We ran r2SCAN on the (11-20) surface of YScCu2O4 (space group P-3m1) (5.0 Å film) and found that its surface energy σ is 1.2 J/m2.

When the KGeNO (100) surface (space group Pca2₁, orthorhombic) (film thickness 8.6 Å) is calculated with r2SCAN+rVV10, the surface energy σ is 1.1 J/m2.

When the Nb₂MoZn (110) surface (space group P4/mmm, tetragonal) (film thickness 11.5 Å) is calculated with LDA (remark: doubtful: it includes the strain energy of another functional's geometry), the surface energy σ is 2.5 J/m2.

We ran HSE06 on the (110) surface of BaMg3 (space group Fm-3m) (22.0 Å film) (remark: doubtful: it includes the strain energy of another functional's geometry) and found that its surface energy σ is 0.5 J/m2.

When the CsGeTaS₅ (100) surface (space group P1̄, triclinic) (film thickness 13.2 Å) is calculated with r2SCAN+D3(BJ)-ATM+SOC (remark: doubtful: it includes the strain energy of another functional's geometry), the surface energy σ is 0.3 J/m2.

When the YScCS (112̄0) surface (space group P6₃mc, hexagonal) (film thickness 7.1 Å) is calculated with r2SCAN, the surface energy σ is 1.5 J/m2.

When the V₂Sn (101) surface (space group I4/mmm, tetragonal) (film thickness 15.2 Å) is calculated with r2SCAN, the surface energy σ is 2.0 J/m2.

When the (11-20) surface of AgZn2Ga (space group R3m) (4.4 Å film) is calculated with PBEsol, the surface energy σ is 0.9 J/m2.

We ran r2SCAN+rVV10 on the (001) surface of AuBiAs (space group P213) (6.6 Å film) and found that its surface energy σ is 0.6 J/m2.

We ran HSE06 on the V₂AlN (112̄0) surface (space group R3̄m, rhombohedral) (film thickness 8.6 Å) (remark: doubtful: it includes the strain energy of another functional's geometry) and found that its surface energy σ is 2.2 J/m2.

We ran LDA on the Hf₅PtZn₄ (101) surface (space group P4/mmm, tetragonal) (film thickness 6.5 Å) (remark: doubtful: it includes the strain energy of another functional's geometry) and found that its surface energy σ is 2.2 J/m2.

When the ZrTa₈Nb₂ (001) surface (space group C2/m, monoclinic) (film thickness 21.4 Å) is calculated with r2SCAN+D3(BJ)+SOC (remark: doubtful: it includes the strain energy of another functional's geometry), the surface energy σ is 3.1 J/m2.

When the Al₂GeO₅ (001) surface (space group Cmcm, orthorhombic) (film thickness 4.7 Å) is calculated with SCAN (remark: doubtful: it includes the strain energy of another functional's geometry), the surface energy σ is 1.9 J/m2.

We ran r2SCAN on the (100) surface of BaAu (space group Pnma) (8.3 Å film) and found that its surface energy σ is 0.6 J/m2.

We ran PBEsol on the (100) surface of HfGeSe (space group P4/nmm) (14.7 Å film) and found that its surface energy σ is 1.4 J/m2.

We ran PBEsol on the TaMnRuGa (110) surface (space group F4̄3m, cubic) (film thickness 8.5 Å) and found that its surface energy σ is 2.4 J/m2.

We ran r2SCAN+D3(BJ)-ATM on the TaIrO₄ (100) surface (space group C2/m, monoclinic) (film thickness 5.9 Å) and found that its surface energy σ is 1.1 J/m2.

When the Co₄AgSe₈ (001) surface (space group F4̄3m, cubic) (film thickness 10.0 Å) is calculated with PET-OMat-S (machine-learned potential), the surface energy σ is 0.3 J/m2.

We ran r2SCAN on the (010) surface of Ba2SrSn2Sb4 (space group C2/m) (10.7 Å film) and found that its surface energy σ is 0.4 J/m2.

We ran PBEsol on the RhPdZnGa (110) surface (space group P4mm, tetragonal) (film thickness 8.6 Å) and found that its surface energy σ is 1.5 J/m2.

When the AgCu₃ (001) surface (space group Imma, orthorhombic) (film thickness 22.1 Å) is calculated with HSE06 (remark: doubtful: it includes the strain energy of another functional's geometry), the surface energy σ is 0.9 J/m2.

When the Fe₂CoPdNi₂ (100) surface (space group C2/m, monoclinic) (film thickness 7.5 Å) is calculated with r2SCAN, the surface energy σ is 2.1 J/m2.

We ran HSE06 on the SrZn₂In (112̄0) surface (space group R3m, rhombohedral) (film thickness 4.4 Å) (remark: doubtful: it includes the strain energy of another functional's geometry) and found that its surface energy σ is 0.7 J/m2.

When the (001) surface of Pt4Ag (space group C2/m) (12.0 Å film) is calculated with r2SCAN+rVV10 (remark: doubtful: it includes the strain energy of another functional's geometry), the surface energy σ is 2.4 J/m2.

When the (100) surface of Sc2Te (space group C2/m) (15.0 Å film) is calculated with PBEsol, the surface energy σ is 0.6 J/m2.

When the Co₃Al (110) surface (space group Fm3̄m, cubic) (film thickness 4.0 Å) is calculated with PBEsol+SOC, the surface energy σ is 2.3 J/m2.

When the Ti₂Al (101̄0) surface (space group P6̄2m, hexagonal) (film thickness 13.0 Å) is calculated with SG4 (remark: doubtful: it includes the strain energy of another functional's geometry), the surface energy σ is 2.0 J/m2.

We ran HSE06 on the Mg₃Ir₂PdIn₃ (101̄0) surface (space group P6̄2m, hexagonal) (film thickness 6.6 Å) (remark: doubtful: it includes the strain energy of another functional's geometry) and found that its surface energy σ is 1.3 J/m2.

We ran MACE-MPA-0 (machine-learned potential) on the (311) surface plane of cuprite (Cu₂O) (film thickness 5.1 Å) and found that its surface energy σ is 0.6 J/m2.

When the ZrTi₂Nb₆ (010) surface (space group C2/m, monoclinic) (film thickness 6.9 Å) is calculated with HSE06 (remark: doubtful: it includes the strain energy of another functional's geometry), the surface energy σ is 2.0 J/m2.

We ran r2SCAN on the Zr₄PtZn (100) surface (space group C2/m, monoclinic) (film thickness 16.3 Å) (remark: doubtful: it includes the strain energy of another functional's geometry) and found that its surface energy σ is 2.2 J/m2.

When the (100) surface of NaBeP (space group P4/nmm) (5.6 Å film) is calculated with r2SCAN+D4, the surface energy σ is 0.7 J/m2.